Calculated properties

BaLa2SnO6(0 0 1) surface (P2_1/c, monoclinic), t_film = 13.1 Å by HISS -> computed direct band gap 4.293 eV
Ti2Ag (I4/mmm), Li substituting for Ag, 1 in 9 by hybrid DFT (HSE06) -> near-Fermi-level density of states (DOS, window half-width ≈ 0.4 eV) 0.466 states/eV per atom